DFT results

## bare Cu(111) versus amorphous HfO2 with 6.7 OH per nm², initial uptake of methoxo(methyl)bis(methylcyclopentadienyl)hafnium after the inhibitor 3-hexyne (100 Pa; a full layer wherever it stays), precursor at 10 Pa
transition-state theory on rev-vdW-DF2//r²SCAN+rVV10 (no better than guessing on published processes) results
remark: this method missed its lab check on sticking probabilities; first steps on ideal surfaces, not a film's selectivity; one patch of a glass that a learned potential made; this approach missed its lab check on selectivity; uptake on Cu(111) is rough; uptake on HfO2 may be too low
log10[uptake rate on Cu(111) / uptake rate on HfO2] at 250 °C: -24.2